DFT results

crystal, symmetry, case, functional, remark, result
CsOsNO₃, "Pnma, orthorhombic", "(010) surface plane, film 7.3 angstroms in thickness", GGA-PBEsol, -, ionisation energy 7.05 eV
In₅GaP₅As, "Pmm2, orthorhombic", "neutral missing indium atom (site 3 of 5), 24-atom supercell, elemental reference states", r²SCAN, -, formation enthalpy 4.69 eV
TiSnPtS₆, "R3, rhombohedral", "free-standing 2D crystal, 1L", r2SCAN+rVV10, doubtful: it includes the strain energy of another functional's geometry, E_form -0.76 eV atom⁻¹
CoPt₇, "Fm3̄m, cubic", -, PET-OMat-S (machine-learned potential), -, E_form -0.03 eV atom⁻¹
TaNi, "P4/nmm, tetragonal", "molybdenum substituting for tantalum, on 1 of 16 sublattice sites", GGA-PBEsol, -, average DOS within approximately ±0.4 eV of the Fermi level 0.590 states/eV per atom
HfAlC2, P4/mmm, "neutral Hf vacancy, 32-atom cell", optB88-vdW, -, average DOS within approximately ±0.4 eV of the Fermi level 0.534 states/eV per atom
Ta₂PdC, "R3̄m, rhombohedral", "neutral interstitial nitrogen, 28-atom supercell", r²SCAN, -, average DOS within approximately ±0.4 eV of the Fermi level 0.483 states/eV per atom
Sr₂Cu₂Zn, "Immm, orthorhombic", -, HSE, doubtful: it includes the strain energy of another functional's geometry, E_form -0.09 eV atom⁻¹
ordered InP₀.₅As₀.₅, "Pca2₁, orthorhombic", "(100) surface plane, film 10.9 angstroms in thickness", GAM, -, ionisation energy 4.95 eV
Na₈Mo₂N₄S₃O, "P1, triclinic", -, r²SCAN, doubtful, harmonic mean of the directional hole effective masses 4.936 m0
Sr₂RhAuN, "P4/mmm, tetragonal", -, r²SCAN, -, a 5.379 Å; c-axis length 3.785 Å; D_calc 7.416 g cm⁻³; mean nearest-neighbour (NN) spacing 2.491 Å; mean bond length at the N site for 2-fold coordination 1.892 Å
Nb₇Pt, "R3̄m, rhombohedral", -, r2SCAN+SOC, -, average DOS within approximately ±0.4 eV of the Fermi level 0.771 states/eV per atom
KRb2Sn2Cl8, P-1, -, MACE-MPA-0 (machine-learned potential), -, Hill-averaged shear modulus G_H 4.92 GPa; Hill-averaged Young's modulus 11.91 GPa; highest phonon frequency at q = 0 for the cell used in the calculation 192.2 cm⁻¹; VRH Poisson's ratio 0.212; polycrystalline P-wave velocity 2.538 km/s; shear sound speed (polycrystalline) 1.535 km/s
Hf₅C₄N, "C2/m, monoclinic", "(100) surface plane, film 9.4 angstroms in thickness", HISS, -, calculated band gap 0.00 eV
SnGeBi₂Te₅, "R3m, rhombohedral", "neutral germanium-on-tin antisite, 36-atom supercell, elemental reference states", r2SCAN+rVV10, -, formation enthalpy 0.48 eV
CsNiF3, R3m, "neutral Cs vacancy (site 1 of 2), 30-atom cell, from the pure elements", GGA-PBEsol, -, formation enthalpy 4.60 eV
NbRh, P21/m, -, MACE-MPA-0 (machine-learned potential), -, E_form -0.41 eV atom⁻¹
mercury(II) cyanamide, "P2₁/c, monoclinic", -, HSE, -, calculated max. energy gap near E_F 3.207 eV; calculated E_gap (HOMO-LUMO) 3.207 eV
TiCu₂, "Cmcm, orthorhombic", "(010) surface plane, film 4.5 angstroms in thickness", SCAN+rVV10, doubtful: it includes the strain energy of another functional's geometry, γ_surf 1.89 J m-2
BaAu₂AgGa, "I4̄m2, tetragonal", -, r²SCAN, -, average DOS within approximately ±0.2 eV of the Fermi level 0.388 states/eV per atom
Ti₃FeRh₂, "P4/mmm, tetragonal", "(110) surface plane, film 8.2 angstroms in thickness", GGA-PBEsol, -, work function 4.38 eV
VGaO3, P63/mmc, -, r²SCAN, doubtful, calculated max. energy gap near E_F 0.536 eV; calculated E_gap (HOMO-LUMO) 0.536 eV
Pt4Ni3Ga, C2/m, "neutral Ga vacancy, 32-atom cell", HSE, -, average DOS within approximately ±0.4 eV of the Fermi level 0.268 states/eV per atom; electron spin polarization in an energy window around E_F -22.10 %; net spin magnetisation per cell 18.62 μ_B; maximum spin magnetic moment on a single atom 1.373 μ_B
HfW₃Pd₄Si₄, "Pm, monoclinic", -, GGA-PBEsol, -, D_calc 12.08 g cm⁻³; mean nearest-neighbour (NN) spacing 2.456 Å; a 6.379 Å; lattice constant b 3.690 Å; c-axis length 7.409 Å; lattice angle β of the conventional cell 90.77 °
V₃Cr₂W₃, "Fmmm, orthorhombic", -, MACE-MPA-0 (machine-learned potential), -, K_0 292 GPa
clinopyroxene MgGeO3, C2/c, "B substituting for Ge, 25% B", HSE, -, a 9.361 Å; lattice constant b 8.992 Å; c-axis length 5.031 Å; average of the 4 shortest interatomic distances from the doping site 1.501 Å; per-atom volume change ΔV/V_0 -4.901 %
Y₃Ag₂Al₇, "C2/m, monoclinic", -, GAM, -, average DOS within approximately ±0.4 eV of the Fermi level 0.369 states/eV per atom
MgRuCoSi, "F4̄3m, cubic", -, GGA-PBEsol, -, average DOS within approximately ±0.2 eV of the Fermi level 0.585 states/eV per atom; average Fermi velocity 4.292 10⁵ m/s; Hill-averaged shear modulus G_H 95.41 GPa; Hill-averaged Young's modulus 246.3 GPa; C11 333.2 GPa; C12 127.8 GPa
MnCo₃Al₄, "P4/mmm, tetragonal", "neutral missing cobalt atom (site 2 of 2), 32-atom supercell, elemental reference states", MACE-MPA-0 (machine-learned potential), -, formation enthalpy 1.23 eV
palladium silicide, "P4/nmm, tetragonal", -, HSE, -, average DOS within approximately ±0.2 eV of the Fermi level 0.102 states/eV per atom
monoclinic Ba₂CuSi₂O₇, -, "neutral interstitial argon, 24-atom supercell, elemental reference states", optPBE-vdW, doubtful: it includes the strain energy of another functional's geometry, formation enthalpy 2.22 eV
CsK₂PdF₅, "P4/mbm, tetragonal", "neutral potassium-on-cesium antisite, 36-atom supercell", r²SCAN, -, calculated max. energy gap near E_F 2.766 eV; calculated E_gap (HOMO-LUMO) 2.766 eV